Formula  System  Method  Remark  Result
bare Ru(0001)  C atom (bonded to 3 F, and to Ru of the surface) of intact adsorbed CF3, coverage 0.99 per nm²  r²SCAN ΔSCF on r²SCAN+rVV10 geometries  its lab check passed, but had no case like this  core-level C 1s binding energy (from the Fermi level, calibrated to one measured line) 289.49 eV
bare α-Al2O3(0001)  C atom (bonded to O and Co; one of 2 alike) of intact adsorbed CoCp(CO)2, coverage 0.73 per nm²  r²SCAN ΔSCF on r²SCAN+rVV10 geometries  its lab check passed, but had no case like this; less sure, as electrons probably drifted into a level that the hole pulls down  core-level C 1s binding energy (from the vacuum level of the adsorbate-free surface, calibrated to one measured line) 293.29 eV
bare Cu(111) slab  C atom (in CO; bonded to O, and to Cu of the surface) of reacted Cr(CO)6 (split into C5CrO5 (on Cu) and CO (on Cu)), coverage 1.14 per nm²  r²SCAN ΔSCF on r²SCAN+rVV10 geometries  its lab check passed, but had no case like this; other products may be lower  core-level C 1s binding energy (from the Fermi level, calibrated to one measured line) 286.17 eV
bare Ir(111) slab  C atom (in C6H18HfN3; bonded to 3 H and N; C-N 1.47 Å; one of 5 alike) of the adsorbed product of the step Hf(NMe2)4 → Hf(NMe2)3* + NMe2*, coverage 0.98 per nm²  RPBE ΔSCF on r²SCAN+rVV10 geometries  its lab check passed, but had no case like this; the product may have lower forms  core-level C 1s binding energy (from the Fermi level, calibrated to one measured line) 285.28 eV
gaseous cyclohexene  C atom (bonded to H and 2 C; one of 2 alike), isolated molecule  PBEsol ΔSCF on r²SCAN+rVV10 geometries  -  core-level C 1s binding energy (from the vacuum level, calibrated to one measured line) 290.09 eV; core-level C 1s binding-energy shift (relative to C bonded to 4 H in gaseous CH4) -0.75 eV
α-cristobalite SiO2(101) with 4.9 single silanols per nm²  C atom (in C3H9NSi; bonded to 3 H and N; one of 2 alike) of the adsorbed product of the step O-SiMe2(NMe2)* + H → O-SiMe(NMe2)* + CH4 (earlier: SiMe2(NMe2)2 binds at O-H and loses NMe2 as HNMe2), coverage 0.61 per nm²  r²SCAN ΔSCF on r²SCAN+rVV10 geometries  its lab check passed, but had no case like this; the product may have lower forms  core-level C 1s binding energy (from the vacuum level of the adsorbate-free surface, calibrated to one measured line) 291.21 eV
gaseous isobutene  C atom (bonded to 2 H and C), isolated molecule  HSE06 ΔSCF on r²SCAN+rVV10 geometries  -  core-level C 1s binding energy (from the vacuum level, calibrated to one measured line) 289.81 eV; core-level C 1s binding-energy shift (relative to C bonded to 4 H in gaseous CH4) -1.03 eV
gaseous (tert-butyl)tris(dimethylamido)tin (Sn(tBu)(NMe2)3)  C atom (bonded to 3 H and C; one of 3 alike), isolated molecule  HSE06 ΔSCF on r²SCAN+rVV10 geometries  -  core-level C 1s binding energy (from the vacuum level, calibrated to one measured line) 290.34 eV; core-level C 1s binding-energy shift (relative to C bonded to 4 H in gaseous CH4) -0.50 eV
O-covered Mo(110) (0.50 ML, threefold sites, 2×1)  C atom (bonded to 3 H and C; 2.5 Å above the adsorbate-free surface's top heavy atom) of intact adsorbed acetylacetone (enol), coverage 0.89 per nm²  RPBE ΔSCF on r²SCAN+rVV10 geometries  its lab check passed, but had no case like this; at best metastable, as a reacted form is lower  core-level C 1s binding energy (from the Fermi level, calibrated to one measured line) 284.93 eV
clean CoSi2(111) with the surface stacking sequence Si/Co/Si  C atom (bonded to O, and to Co of the surface) of intact adsorbed CO, coverage 0.91 per nm²  PBEsol ΔSCF on r²SCAN+rVV10 geometries  its lab check passed, but had no case like this  core-level C 1s binding energy (from the Fermi level, calibrated to one measured line) 286.05 eV
bare Rh(111)  C atom (bonded to 2 H, C and S) of intact adsorbed EtSH, coverage 1.01 per nm²  RPBE ΔSCF on r²SCAN+rVV10 geometries  its lab check passed, but had no case like this; at best metastable, as a reacted form is lower  core-level C 1s binding energy (from the Fermi level, calibrated to one measured line) 285.00 eV
gaseous isopropoxodimethylgallium (GaMe2(OiPr))  C atom (bonded to H, O and 2 C), isolated molecule  r²SCAN ΔSCF on r²SCAN+rVV10 geometries  its lab check passed, but lacked some of these elements  core-level C 1s binding energy (from the vacuum level, calibrated to one measured line) 291.61 eV; core-level C 1s binding-energy shift (relative to C bonded to 4 H in gaseous CH4) 0.77 eV; initial-state part of the C 1s shift (relative to C bonded to 4 H in gaseous CH4) 1.74 eV; final-state (screening) part of the C 1s shift (relative to C bonded to 4 H in gaseous CH4) -0.97 eV
pristine TiN(100)  C atom (in C2H6N; bonded to 3 H and N; one of 2 alike) of the adsorbed product of the step SiMe2(NMe2)2 → SiMe2(NMe2)* + NMe2*, coverage 0.86 per nm²  RPBE ΔSCF on r²SCAN+rVV10 geometries  its lab check passed, but had no case like this; the product may have lower forms; the hole is probably overscreened in this small cell  core-level C 1s binding energy (from the Fermi level, calibrated to one measured line) 286.06 eV
bare Co(0001) slab  C atom (in C7H10Pt; bonded to H, 2 C and Pt) of reacted Pt(MeCp)Me3 (split into C7H10Pt (on Co) and 2 × CH3 (on Co)), coverage 1.19 per nm²  r²SCAN ΔSCF on r²SCAN+rVV10 geometries  its lab check passed, but had no case like this; other products may be lower  core-level C 1s binding energy (from the Fermi level, calibrated to one measured line) 284.17 eV
hydroxyl-covered monoclinic HfO2(001) with a bridging OH density of 7.6 × 10¹⁴ cm⁻²  C atom (in C5H7O2; bonded to 3 H and C; one of 2 alike) of reacted acetylacetone (enol) (split into C5H7O2 (on Hf) and H (on O)), coverage 0.95 per nm²  HSE06 ΔSCF on r²SCAN+rVV10 geometries  its lab check passed, but had no case like this; other products may be lower  core-level C 1s binding energy (from the vacuum level of the adsorbate-free surface, calibrated to one measured line) 289.93 eV
gaseous acetylene (C2H2)  C atom (bonded to H and C; one of 2 alike), isolated molecule  PBEsol ΔSCF on r²SCAN+rVV10 geometries  -  core-level C 1s binding energy (from the vacuum level, calibrated to one measured line) 291.47 eV; core-level C 1s binding-energy shift (relative to C bonded to 4 H in gaseous CH4) 0.63 eV